Simulation summary

Formula & Case & Method & Remark & Energy of the uncleaved crystal above the bulk monoclinic phase (space group P21/c) [meV per cation] \\
\hline
vacuum-separated HfO2 (001) slab containing 4 cation planes and constructed from the non-centrosymmetric orthorhombic structure (space group Pca2_1) & polarization along the c axis, (1×2) surface cell, 1 O²⁻ added to the positive side and 1 removed from the negative side per 52 Å² & LDA on r2SCAN+rVV10 geometries & not checked against measurements & 48.6 \\
freestanding (110)-oriented tetragonal ZrO2 (P42/nmc) thin film with a thickness of 2 cation layers & indexed with a = 3.6 Å, b = 3.6 Å, c = 5.2 Å, slab cell relaxed in plane, per-area values normalized to the as-cut area, no adsorbates & one-shot HSE06 on r2SCAN+rVV10 orbitals and geometries & not checked against measurements & 96.6 \\